DFT results

crystal  space group  functional  result
Na₂Sr(SO₄)₂  R-3m  DFT-HSE06  theoretical minimum direct energy gap 7.40 eV
Ag3SbTe3  Pnma  r²SCAN+D4  theoretical E_gap 1.16 eV